Calculated properties

Q: What does r2SCAN+rVV10 give for a neutral vacancy on the Sn sublattice in Rb2SnBr3Cl3 (Fmm2) (36-atom supercell, elemental reference states) (remark: doubtful: it includes the strain energy of another functional's geometry)?
A: The defect formation enthalpy ΔHf is 6.0 eV.